Calculated properties

Calculations on V2GaO4 (Fd-3m) (-1% biaxial strain in the (110) plane) with LDA yield a volumetric mass density of 5.820 g/cm³, a mean nearest-neighbour distance of 1.864 Å, a shortest bond length from O to its first coordination sphere of 1.807 Å, a distance from O to its farthest first-shell neighbor of 2.008 Å and an εzz (z normal to the (110) plane) of 1.274 %.
Calculations on W3NbS8 (P-6m2) with PBE+D3(BJ) yield an E_f of -1.01 eV atom⁻¹.
With WC, we obtain for WMoCo6 (P-6m2) (+2% uniaxial strain along [0001]) a magnetic moment per atom of 0.22 μB/atom.
With PBEsol, we obtain for Ga4Al2N3P3 (P3m1) (at 9 GPa) a unit cell dimension a of 3.413 Å, a cell parameter along the c axis of 17.04 Å, a volumetric mass density of 4.518 g/cm³, a mean nearest-neighbour distance of 2.054 Å, a shortest bond length from Al to its first coordination sphere of 2.014 Å and a distance from Al to its farthest first-shell neighbor of 2.291 Å.
With rev-vdW-DF2, we obtain for MgSO4 (Cmcm) (-1.5% biaxial strain in the (001) plane, other dimensions held) an electron effective mass m* of 0.49 m_0.
With revPBE, we obtain for RhCo4Ag (P-6) (+4.5% biaxial strain in the (10-10) plane) a density of states within about 0.2 eV of the Fermi energy of 0.978 states/eV per atom, an electron spin polarization in an energy window around EF of -68.89 % and a maximum site-projected spin moment of 1.945 Bohr magnetons.
With r2SCAN, we obtain for fcc Ir (Fm-3m) a density of states within about 0.2 eV of the Fermi energy of 0.878 states/eV per atom, a mean Fermi velocity ⟨vF⟩ of 8.172 10⁵ m/s, a shear modulus (VRH average) of 239.8 GPa, an aggregate Young's modulus Y (VRH) of 594.0 GPa, a C11 of 635.6 GPa and a C12 of 249.9 GPa. Experiment gives it a shear modulus of 210 GPa (fcc, 298 K, annealed), a Young's modulus of 517 GPa (fcc, 293 K, static), a C11 of 580 GPa (single crystal, 300 K) and a C12 of 242 GPa (fcc, 298 K).
Calculations on In2Al2NAs3 (Pm) with LDA yield an atomic volume of 20.6 Å³ per atom.
Calculations on a two-dimensional (2D) nanosheet of H2CdO2 (-1% biaxial strain in its plane) with PBEsol yield a lowest zone-center optical phonon frequency (negative if imaginary) of 223.3 cm⁻¹.
With HSE06, we obtain for Hg2ZnTe3 (C2) (-0.5% uniaxial strain along [100]) a calculated band gap Eg of 1.25 eV.
Calculations on rock-salt KCl (Fm-3m) with GW (G0W0 from PBE) yield a calculated band gap Eg of 8.05 eV. Experimentally, it has a band gap of 8.4 eV (direct).
Calculations on a two-dimensional (2D) nanosheet of ordered SiAs0.5P0.5 (-1% biaxial strain in its plane) with PBEsol yield an electron affinity χ of 3.89 eV.